DFT results

| crystal | case | method | remark | result |
|---|---|---|---|---|
| amorphous Al2O3 surface with OH at an areal density of 7.2 nm⁻² | O atom (in a molecule with no bond to the surface; bonded to Ru; one of 4 alike) of intact adsorbed RuO4, θ = 0.90 nm⁻² | r²SCAN on r²SCAN+rVV10 geometries | one small patch, and a learned potential made the glass; the surface is metastable, as it has a lower form | Bader effective charge of oxygen in the ground state -0.56 e; range of initial-state O 1s core-level shifts among like atoms (max − min) 0.11 eV |
| Be/Sn co-substituted wurtzite AlN with cation-site fractions of 25% Be and 25% Sn | σ = 0, monodomain, single SQS configuration, Al24Be12Sn12N48 | DFT-r2SCAN | not checked against measurements | stiffness matrix element C11 320 GPa; stiffness matrix element C12 109 GPa; stiffness matrix element C13 102 GPa; stiffness matrix element C33 317 GPa; stiffness matrix element C44 98 GPa |